| crystal | space group | case | functional | remark | result | expt. |
|---|---|---|---|---|---|---|
| tin lead hafnium oxide SnPbHf2O6 | Amm2 | (010) in-plane biaxial strain of -1% | r2SCAN meta-GGA | - | volume 14.0 Å³/atom | - |
| ordered In1.5Al0.5NP | P3m1 | - | DFT (PBEsol) | - | volume 18.7 Å³/atom | - |
| PtCu4 intermetallic | Immm | (001) in-plane biaxial strain of +2.4% | MACE-MPA-0 (machine-learned potential) | - | energy relative to the unstrained cell 10.12 meV/atom; mean in-plane stress, positive in tension 5.147 GPa | - |
| Ti3Co3SiGe2 | P-6 | - | r2SCAN+rVV10 | - | net moment 0.18 μB/atom | - |
| lithium cobalt rhodium oxide Li2CoRhO4 | C2/m | (100) in-plane biaxial strain of -1.5% | HSE03 | - | computed smallest direct gap 2.874 eV | - |
| InB2As3 | P-6m2 | at 1 GPa | PBE+D3(BJ) | - | density of states within about 0.4 eV of the Fermi level 0.295 states/eV per atom | - |
| zinc chloride ZnCl2 | I-42d | - | DFT (PBE) | doubtful | lattice constant a 5.842 Å | a = 5.398, c = 10.33 Å (α) |
| ZrMoN2 | P-6m2 | - | MACE-MPA-0 (machine-learned potential) | doubtful: it relaxed to a cell whose proportions differ from the given one's by over 8% | energy of formation -0.87 eV/atom | - |